orthorhombic GeSe (germanium(II) selenide) (space group Cmcm) was studied in rev-vdW-DF2, where its D_calc equals 5.47 g/cc and its ΔE vs. competing phases equals 34 meV atom⁻¹. Experimentally, GeSe (Pnma) has a density of 5.6 g/cm³.
trigonal Ga2Ru2FeMn (space group P-3m1) was studied in r2SCAN, where its D_calc equals 9.35 g/cc, its ΔE vs. competing phases equals 63 meV atom⁻¹, its cohesive energy equals 4.60 eV/atom and its density of states at the Fermi energy equals 0.41 per eV per atom.
Within r2SCAN, tetragonal Fe8Tl5S10 (space group I4/m) is found to have a D_calc of 6.13 g/cc, a ΔE vs. competing phases of -11 meV atom⁻¹ and a cohesive energy of 3.90 eV/atom.
orthorhombic YLaSb2Se6 (space group Pmn2_1) was studied in r2SCAN, where its D_calc equals 5.70 g/cc and its cohesive energy equals 4.05 eV/atom.
Within r2SCAN+rVV10, trigonal Pr4Ba3P5 (space group P-3m1) is found to have a D_calc of 4.63 g/cc, a ΔE vs. competing phases of 37 meV atom⁻¹ and a density of states at the Fermi energy of 0.13 per eV per atom.
rhombohedral IrRu3Sn6LaTe6 (space group R-3) was studied in r2SCAN, where its D_calc equals 8.38 g/cc, its ΔE vs. competing phases equals 44 meV atom⁻¹ and its cohesive energy equals 4.21 eV/atom.
Within r2SCAN+rVV10, hexagonal TaHfAs2 (space group P-6m2) is found to have a D_calc of 11.48 g/cc, a ΔE vs. competing phases of 90 meV atom⁻¹, a cohesive energy of 6.12 eV/atom and a density of states at the Fermi energy of 0.53 per eV per atom.
Within r2SCAN+rVV10, monoclinic Sb2Se3 (diantimony triselenide) (space group C2/m) (nonmagnetic calculation) is found to have a D_calc of 5.75 g/cc and a cohesive energy of 3.01 eV/atom. Experiment gives Sb2Se3 (Pnma) a cohesive energy of 2.82 eV per atom (heats of formation). Experiment gives Sb2Se3 (orthorhombic, Pnma) a density of 5.81 g/cm³.
Cu2NiGeO4 (space group P2/m) was studied in r2SCAN+U, where its D_calc equals 6.18 g/cc and its ΔE vs. competing phases equals -7 meV atom⁻¹.
Within r2SCAN, tetragonal Mo2Ta (space group I4/mmm) is found to have a D_calc of 12.65 g/cc, a ΔE vs. competing phases of -9 meV atom⁻¹, a cohesive energy of 6.56 eV/atom and a density of states at the Fermi energy of 0.37 per eV per atom.
Within r2SCAN, sulvanite-type copper vanadium telluride (space group P-43m) is found to have a D_calc of 6.06 g/cc, a ΔE vs. competing phases of -49 meV atom⁻¹ and a cohesive energy of 3.48 eV/atom.
hexagonal Zn2La (space group P6_3/mmc) was studied in r2SCAN, where its D_calc equals 7.17 g/cc, its ΔE vs. competing phases equals 50 meV atom⁻¹, its cohesive energy equals 2.64 eV/atom and its density of states at the Fermi energy equals 0.46 per eV per atom.
Within r2SCAN, tetragonal TaO2 (tantalum(IV) oxide) (space group I4_1/amd) is found to have a D_calc of 10.04 g/cc, a ΔE vs. competing phases of 113 meV atom⁻¹, a cohesive energy of 7.32 eV/atom and a density of states at the Fermi energy of 0.21 per eV per atom. In experiments on TaO2 (phase not stated), the density is 10 g/cm³ (tetragonal).
Within r2SCAN, tetragonal Na4TeO5 (space group I4) is found to have a D_calc of 3.94 g/cc and a cohesive energy of 3.74 eV/atom.
orthorhombic Ba2TiO4 (dibarium titanate) (space group Fmm2) was studied in r2SCAN, where its D_calc equals 5.96 g/cc, its ΔE vs. competing phases equals 15 meV atom⁻¹ and its cohesive energy equals 6.15 eV/atom. When Ba2TiO4 (P21/c) is measured, the density is 5.3 g/cm³ (pycnometric).
Within r2SCAN+rVV10, rhombohedral In2SeS (space group R3m) is found to have a D_calc of 5.07 g/cc, a ΔE vs. competing phases of 13 meV atom⁻¹ and a cohesive energy of 3.44 eV/atom.
Within r2SCAN+U, tetragonal NiBa3O4 (space group P4_2/mmc) is found to have a D_calc of 6.27 g/cc and a ΔE vs. competing phases of 35 meV atom⁻¹.
Within r2SCAN+U, LiNi3O4 (space group Pm-3m) is found to have a D_calc of 5.95 g/cc, a ΔE vs. competing phases of 64 meV atom⁻¹ and a density of states at the Fermi energy of 0.22 per eV per atom.
Within r2SCAN+U, orthorhombic V2O3F (space group Cmcm) is found to have a D_calc of 4.43 g/cc and a ΔE vs. competing phases of 3 meV atom⁻¹. In the lab, V2O3F (rutile, P42/mnm) shows a density of 4.57 g/cm³ (X-ray density, X-ray cell).
Tl3TaS2 (space group R3m) was studied in rev-vdW-DF2, where its D_calc equals 9.72 g/cc, its ΔE vs. competing phases equals 34 meV atom⁻¹ and its density of states at the Fermi energy equals 0.45 per eV per atom.
Within r2SCAN, tetragonal Nb13ZrN (space group P4/mmm) is found to have a D_calc of 8.42 g/cc, a ΔE vs. competing phases of 6 meV atom⁻¹, a cohesive energy of 6.53 eV/atom and a density of states at the Fermi energy of 1.25 per eV per atom.
Within r2SCAN+rVV10, monoclinic Sc4LaS6 (space group C2) is found to have a D_calc of 3.73 g/cc, a cohesive energy of 5.82 eV/atom and a density of states at the Fermi energy of 0.45 per eV per atom.
Within r2SCAN, rhombohedral CdAcPO (space group R-3m) is found to have a D_calc of 7.18 g/cc, a ΔE vs. competing phases of 91 meV atom⁻¹ and a cohesive energy of 4.60 eV/atom.
Within r2SCAN+rVV10, monoclinic Y3NTe3 (space group P2_1/c) is found to have a D_calc of 5.60 g/cc, a ΔE vs. competing phases of -3 meV atom⁻¹ and a cohesive energy of 5.41 eV/atom.